Simulation summary

- Pt2Nb (Immm, orthorhombic), +1.6% biaxial strain parallel to (001): optB88-vdW (remark: without LO-TO splitting) highest Γ-point phonon frequency 177 cm^-1
- Ni5Ta (F-43m, cubic), ε_[111] = +1.2%, uniaxial: EAM (force field) (remark: without LO-TO splitting) highest Γ-point phonon frequency 460 cm^-1